When FrBiMnCl$_{6}$ (P312, trigonal) is calculated with r²SCAN+U+rVV10, the valence-band effective DOS at room temperature is 6.2e+20 cm⁻³, the valence-band separation E$_{v1}$ − E$_{v2}$ within the VBM spin channel is 0.00 eV and the energy offset to the valence-band maximum of the other spin channel is 0.36 eV.
When Ba$_{2}$PuO$_{5}$(OH) (P1, triclinic) is calculated with r2SCAN, the valence-band effective DOS at room temperature is 2.7e+20 cm⁻³, the valence-band separation E$_{v1}$ − E$_{v2}$ within the VBM spin channel is 0.15 eV and the energy offset to the valence-band maximum of the other spin channel is 0.13 eV.
We ran r²SCAN+U+rVV10 on (NH$_{4}$)$_{2}$MnF$_{6}$ (P6$_{3}$mc, hexagonal) and found that its valence-band effective DOS at room temperature is 4.2e+21 cm⁻³, its valence-band separation E$_{v1}$ − E$_{v2}$ within the VBM spin channel is 0.00 eV and its energy offset to the valence-band maximum of the other spin channel is 0.23 eV.
We ran r²SCAN+rVV10 on C$_{6}$H$_{12}$ClCuNO$_{5}$ (Cc, monoclinic) and found that its valence-band effective DOS at room temperature is 7e+20 cm⁻³, its valence-band separation E$_{v1}$ − E$_{v2}$ within the VBM spin channel is 0.00 eV and its energy offset to the valence-band maximum of the other spin channel is 0.09 eV.
When K$_{3}$Ag$_{2}$Zr$_{4}$F$_{23}$ (P2$_{1}$/c, monoclinic) is calculated with r2SCAN, the valence-band effective DOS at room temperature is 1.1e+21 cm⁻³, the valence-band separation E$_{v1}$ − E$_{v2}$ within the VBM spin channel is 0.00 eV and the energy offset to the valence-band maximum of the other spin channel is 0.04 eV.
When AcMnTeO$_{6}$ (Cc, monoclinic) is calculated with r²SCAN+U, the valence-band effective DOS at room temperature is 1.8e+20 cm⁻³, the valence-band separation E$_{v1}$ − E$_{v2}$ within the VBM spin channel is 0.00 eV and the energy offset to the valence-band maximum of the other spin channel is 1.74 eV.
We ran r2SCAN on Eu$_{2}$BN$_{2}$I (R$\bar{3}$m, rhombohedral) and found that its valence-band effective DOS at room temperature is 2e+21 cm⁻³, its valence-band separation E$_{v1}$ − E$_{v2}$ within the VBM spin channel is 0.00 eV and its energy offset to the valence-band maximum of the other spin channel is 2.85 eV.
We ran r²SCAN+rVV10 on CsNpSe$_{2}$ (P6$_{3}$/mmc, hexagonal) and found that its valence-band effective DOS at room temperature is 2.1e+19 cm⁻³, its valence-band separation E$_{v1}$ − E$_{v2}$ within the VBM spin channel is 0.00 eV and its energy offset to the valence-band maximum of the other spin channel is 1.85 eV.